{"formula": "Ca₂FeO₃Cl", "case": "sheet", "xc": "PW91", "net moment [μB per atom]": 0.61}
{"formula": "ZnO", "sg": "P4₂/mnm, #136", "case": "-2.25% uniaxial strain along [100]", "experiment": "unstrained ZnO (P63mc): band gap 3.2 eV (300 K)", "xc": "HSE06@PBE", "calculated band gap [eV]": 2.62}
{"formula": "GeSb₂SeTe₃", "case": "sheet, +4% biaxial strain in its plane", "xc": "PBE+D2", "calculated smallest direct gap [eV]": 0.611}
{"formula": "Mg₃CdO₄", "sg": "Cm, #8", "case": "at 4 GPa", "xc": "PBEsol", "mean electron mass [electron masses]": 0.30}
{"formula": "senarmontite (Sb₂O₃)", "xc": "rev-vdW-DF2", "mean electron mass [electron masses]": 0.56}
{"formula": "PtAgCuAl", "sg": "Pmmm, #47", "xc": "SCAN", "density of states within about 0.2 eV of the Fermi level [states/eV per atom]": 0.334, "mean Fermi velocity [10⁵ m/s]": 7.806}
{"formula": "cubic Co₃O₄", "case": "+4.5% biaxial strain in the (001) plane, other dimensions held", "xc": "CHGNet 0.3.0 (machine-learned potential)", "energy relative to the unstrained cell [meV/atom]": 15.29, "mean in-plane stress, positive in tension [GPa]": 0.746}
{"formula": "TiWRu₂", "sg": "P4/mmm, #123", "xc": "PBE", "energy of formation [eV per atom]": -0.27}
{"formula": "Sn₂Si₇C", "sg": "P1, #1", "case": "-1.2% biaxial strain in the (001) plane", "xc": "SevenNet-l3i5 (machine-learned potential)", "remark": "doubtful: it relaxed to a cell whose proportions differ from the given one's by over 8%", "volume [Å³ per atom]": 20.0}
{"formula": "Na₃AsS₄", "sg": "I4̄3m, #217", "case": "on the lattice of Na3PS4", "xc": "MACE-MPA-0+D3(BJ) (machine-learned potential)", "longitudinal speed of sound in a polycrystal [km/s]": 4.352, "transverse speed of sound in a polycrystal [km/s]": 2.156, "elastic Debye temperature [K]": 264.0}
{"formula": "VIrSi", "sg": "P6̄2m, #189", "xc": "vdW-DF-C09", "net moment [μB per atom]": 0.42}
{"formula": "Sn₂S₃Se", "case": "sheet, +3% biaxial strain in its plane", "xc": "rSCAN", "remark": "doubtful", "ionization potential [eV]": 6.83}